1. near-interface O vacancy with added NH, for a-La2O3 on a-SiO2, 1.8 Å deep in a-La2O3, measured from interface 1: HISS (remark: one site in one model; the defect moves or rebonds away from this site; a lower structure may be missing; the passivant doesn't stay bonded at the defect; includes a wider rearrangement of the stack; an unsure charge correction; not checked against measurements) energy released on binding a free NH radical (positive if bound), charge +2 throughout 2.14 eV, energy gain upon attaching a gas-phase NH radical (EF − E_VBM = 0 in amorphous La2O3) 12.48 eV, energy gained on binding a free NH radical with the Fermi energy at midgap in amorphous La2O3 2.56 eV
2. V_O–NH complex near the o-Hf0.5Zr0.5O2(100)/a-SiO2 interface, in orthorhombic Hf0.5Zr0.5O2, 0.3 Å from interface 1: HISS (remark: one site in one model; a nearby site is lower; a lower state of another sort isn't counted; includes a wider rearrangement of the stack; its depth differs with its charge; not checked against measurements) energy released on binding a free NH radical (positive if bound), charge +2 throughout 1.74 eV
3. near-interface O vacancy with added NH, for a-Al2O3 on a-In3GaZn2O8, 0.4 Å deep in a-In3GaZn2O8, measured from interface 1: HSE06 (remark: one site in one model; a lower structure may be missing; its depth differs with its charge; not checked against measurements) energy released on binding a free NH radical (positive if bound), charge +2 throughout 1.62 eV
4. an O vacancy with added NH near the interface of monoclinic HfO2(001) on amorphous SiO2, 0.2 Å into the monoclinic HfO2 from interface 1: HISS (remark: one site in one model; the defect moves or rebonds away from this site; not checked against measurements) energy released on binding a free NH radical (positive if bound), charge +2 throughout -0.45 eV, binding energy (positive if bound) relative to a free NH radical (Fermi level at the VBM of monoclinic HfO2) -0.45 eV, binding energy (positive if bound) relative to a free NH radical (Fermi level at mid-gap of monoclinic HfO2) 2.95 eV